{"formula": "bare Mo(110)", "case": "reaction MoO2Cl2 → MoO2Cl2* (between the inhibitors) at a full inhibitor layer of CF3C2H4SH (bound by CF3C2H4SH → C3H4SF3* + ½ H2; 5.9 per nm²), less one molecule per cell,, 1.54 nm² cell", "xc": "rev-vdW-DF2//r2SCAN+rVV10", "remark": "not checked against measurements; the reference layer relaxed to a lower form", "reaction energy to the adsorbed products, relative to the separated reactants [eV]": -2.51}
{"formula": "bare WC(0001), ending in W", "case": "reaction MoCl5 → MoCl4* + Cl* at a full inhibitor layer of (dimethylamino)trimethylsilane (bound by SiMe3(NMe2) → SiC4H12N* + CH3*; 1.1 per nm²), 0.88 nm² cell", "xc": "r2SCAN+rVV10", "remark": "not checked against measurements; other bonds change too", "reaction energy to the adsorbed products, relative to the separated reactants [eV]": -4.84}
{"formula": "bare Cu(111)", "case": "reaction MoO2Cl2 → MoO2Cl* + Cl* at a full inhibitor layer of acetic acid (bound by AcOH → C2H3O2* + ½ H2; 6.7 per nm²), less one molecule per cell,, 1.48 nm² cell, gas at 10 Pa", "xc": "transition-state theory on optB88-vdW//r2SCAN+rVV10", "remark": "not checked against measurements; a small barrier may precede the bound state; from a constrained structure, not a true saddle; the inhibitors move aside, over an unknown barrier; the top is only an upper limit; the top may be a constrained point on the way into the layer; with estimated vibrations", "log10(k/s⁻¹) from the adsorbed state at 400 °C": 6.0, "log10 of the forward rate per site in s⁻¹ at 400 °C, ignoring the reverse reaction": 1.0}
{"formula": "clean Ru(0001) surface", "case": "full inhibitor layer of pinacolborane (bound by HBpin → BC6H12O2* + ½ H2), 1.57 nm² surface unit cell, packing density 2.5 molecules/nm²", "xc": "RPBE//r2SCAN+rVV10", "remark": "r2SCAN+rVV10 missed its lab check on layers' densities and losses", "mean reaction energy per molecule [eV]": 0.42}